Calculated properties

- TiPtCuAl₃ (Amm2, No. 38): DFT (r2SCAN) N(E) within ~0.2 eV of EF 0.426 states/eV per atom
- TiNiSi₄ (Amm2, No. 38): DFT (LDA) N(E) within ~0.2 eV of EF 0.557 states/eV per atom
- MoNi₃Ge₂Si₂ (Pm, No. 6): DFT (PBEsol) N(E) within ~0.2 eV of EF 0.526 states/eV per atom
- Ga₃NPAs (Cm, No. 8), +2% equibiaxial strain in (001): DFT (PBE) N(E) within ~0.2 eV of EF 0.010 states/eV per atom
- TaMoTe₄ (P6̄m2, No. 187): PW91 N(E) within ~0.2 eV of EF 0.542 states/eV per atom
- Ti₄CdAlC₂ (P6̄m2, No. 187), -0.8% equibiaxial strain in (101̄0): DFT (PBEsol) N(E) within ~0.2 eV of EF 0.527 states/eV per atom, strain energy 1.725 meV atom⁻¹, average in-plane stress (tensile positive) -2.425 GPa
- Mo₄IrPt₃ (Pmm2, No. 25), -2.25% equibiaxial strain in (001): PW91 N(E) within ~0.2 eV of EF 0.535 states/eV per atom
- Ge2ScGaTe5 (P3m1): revTPSS N(E) within ~0.2 eV of EF 0.358 states/eV per atom
- CuIn₄ (C2/m, No. 12), under an applied pressure of 3 GPa: RPBE N(E) within ~0.2 eV of EF 0.418 states/eV per atom
- Ti4CN3 (R-3m), +1.5% biaxial strain in the (0001) plane: DFT (PBEsol) N(E) within ~0.2 eV of EF 0.371 states/eV per atom, strain energy 7.604 meV atom⁻¹, average in-plane stress (tensile positive) 8.481 GPa
- L10 NiFe (P4/mmm): PW91 N(E) within ~0.2 eV of EF 0.619 states/eV per atom, mean magnitude of the group velocity on the Fermi surface 4.889 10⁵ m/s, spin polarisation of the electronic states near the Fermi level -51.63 %, highest spin moment of any atom 2.731 μ_B; vs experiment: Fe0.5Ni0.5 (alloy, Fm-3m): ordered moment 2.6 μB (for Fe, neutron diffraction and magnetometry)
- W₂O₃S₃ (Cmm2, No. 35), under an applied pressure of 1 GPa: DFT (PBE) (remark: doubtful) N(E) within ~0.2 eV of EF 0.114 states/eV per atom
- B2 cobalt aluminide: DFT (PBEsol) N(E) within ~0.2 eV of EF 0.406 states/eV per atom, mean magnitude of the group velocity on the Fermi surface 2.956 10⁵ m/s, arithmetic mean of the Voigt and Reuss shear moduli 118.9 GPa, Hill Young's modulus EH 296.3 GPa, C11 303.9 GPa, C12 139.7 GPa; vs experiment: Young's modulus 294 GPa (B2)
- LiMg2 (P-3m1), +2.25% uniaxial strain along [11-20], other dimensions held: PBE+D3(BJ) N(E) within ~0.2 eV of EF 0.431 states/eV per atom
- 2Ha-tantalum diselenide: DFT (LDA) N(E) within ~0.2 eV of EF 0.819 states/eV per atom
- W₇Nb (P4̄m2, No. 115), uniaxial strain ∥ [100]: -0.8%: LAK (remark: doubtful) N(E) within ~0.2 eV of EF 0.455 states/eV per atom